When EtOH adsorbed on bare TiN(100) (non-dissociative adsorption, θ = 0.86 nm⁻²) is calculated with r²SCAN+rVV10 (remark: this method missed its lab check), the electronic adsorption energy ΔE_ads, exothermic negative is -0.90 eV. We ran r²SCAN+rVV10 on Sn(NMe2)4 adsorbed on bare CoSi2(111), ending in a Si-Co-Si trilayer (non-dissociative adsorption, θ = 0.91 nm⁻²) (remark: not checked against measurements; partly dissociated, with a bond stretched by over 18%; at best metastable, as a reacted form is lower in r2SCAN+rVV10) and found that its electronic adsorption energy ΔE_ads, exothermic negative is -4.24 eV.